First-principles data

Compound & Case & Functional & Remark & Result \\
\hline
reaction Ru(acac)2(CO)2* → Ru(acac)2(CO)* + CO* on Ru(0001) precovered with 1.3 acac per nm² & 1.59 nm² cell, acac: acetylacetonate & rev-vdW-DF2 & this method missed its lab check on clean surfaces' barriers & forward activation barrier from the adsorbed reactant 0.46 eV; coverage-induced shift of the transition-state energy from its clean-surface value, both relative to the gas phase 0.33 eV \\
CH₂CHC(ads) → CHCHC(ads) + H(ads) on the Mo(321) surface & - & r²SCAN+rVV10//rev-vdW-DF2 & the same calculation in rev-vdW-DF2 missed its lab check & forward activation barrier from the adsorbed reactant 0.60 eV \\